DFT results

- clean (0001) surface of ruthenium, band of the antisymmetric C-H stretch of CH3 bonded to three Ru (2 modes per cell) at the reacting site after the step NMe2* → NMe* + CH3* (earlier: NMe2 is adsorbed alone), A$_{cell}$ = 1.0 nm²: GGA-PBEsol (remark: the product may have lower forms) mean bond distance of the stretching bonds 1.133 Å
- a-InGaZnO$_4$ surface at a coverage of 6.9 OH/nm², band of the antisymmetric Si-Cl stretch of Cl bonded to Si (3 modes per cell) at the reacting site after the step O-H* + Si2Cl6 → O-Si(SiCl3)Cl2* + HCl (SiCl3 = trichlorosilyl), A$_{cell}$ = 1.2 nm²: rev-vdW-DF2 (remark: one small patch, and a learned potential made the glass; the product may have lower forms) mean bond distance of the stretching bonds 2.064 Å